Calculated properties

## TiNi6Sn in P4/mmm, No. 123
HSE06 hybrid DFT results
calculated band gap: 0.0 eV

## CrMnIr6 in P-6m2, No. 187
r2SCAN meta-GGA results
shear modulus: 155 GPa
Young's modulus: 395 GPa
Poisson ratio: 0.28
density: 19 g/cm³
hydrostatic bulk modulus: 293 GPa
universal anisotropy index: 0.28